DFT results

PET-MAD-S 1.6 (machine-learned potential) gives orthorhombic Ag2CdSnS2Se2 (space group Ama2, #40) a formation energy of -0.34 eV per atom.
DFT (r2SCAN) gives monoclinic CuAg5As2S8 (space group C2, #5) (pressure: 1.5 GPa) a calculated smallest direct gap of 0.686 eV.
DFT (r2SCAN) gives cubic WPt7 (space group Fm-3m, #225) a Poisson's ratio (Hill average) of 0.377, a longitudinal speed of sound in a polycrystal of 4.301 km/s, a transverse speed of sound in a polycrystal of 1.910 km/s and an elastic Debye temperature of 258.5 K.
MS2 predicts that SrTlO6Br (space group P312) (on the lattice of SrTlO6I) (remark: doubtful) has a hole mass (harmonic mean over directions) of 7.514 m_e.